compound & system & method & remark & Al 2p3/2 relative binding energy (substrate line set to zero) [eV] \\
\hline
hydroxylated α-Al2O3(0001), with 15.3 bridging OH per nm² & surface Al atom (bonded to 5 O; 1.4 Å below the adsorbate-free surface's top heavy atom) beside intact adsorbed SnF4, coverage 0.73 per nm² & HSE06 ΔSCF on r2SCAN+rVV10 geometries & its lab check passed, but had no case like this; at best metastable, as a reacted form is lower; a bond of the surface opens & 0.47 \\